Simulation summary

| Formula | Space group | Functional | Remark | Computed energy band gap [eV] |
|---|---|---|---|---|
| TaOI2 | C2/m, #12 | DD-r2SCANH with spin-orbit coupling | - | 1.96 |
| Cu2Al2Te3Se | C2, #5 | HSE06 | - | 2.06 |
| Ru2VGe | Fm-3m | r2SCAN | - | 0.00 |
| ζ-dimanganese nitride | Pbcn, #60 | r2SCAN | - | 0.00 |
| HgGaSbTe | R3m, #160 | HSE06 | without spin-orbit coupling | 0.23 |
| SbAsSe3 | Pnma, #62 | HSE06 | - | 0.96 |
| lead uranate (PbUO4) | Pbcm, #57 | HSE06 | - | 3.28 |
| MnCd12As23 | P1, #1 | HSE06 | - | 0.61 |